- α-In2Se3-type monolayer of Ga2Se3 at the transition state of uniform reversal with its dipole opposite to the polar form's, the polar form is taken with its fourfold metal below and sixfold above, in an applied vertical field D/ε0, positive upward, atoms held fixed: PBEsol (remark: not checked against measurements) E − E$_{polar}$ at 2 V/nm 63.52 meV per 5-atom cell